{"compound": "Na1 O6 Pr2 Ru1", "space_group": "P2_1/c", "method": "r2SCAN", "Curie-Weiss temperature ΘCW (4f moments not included) [K]": -57}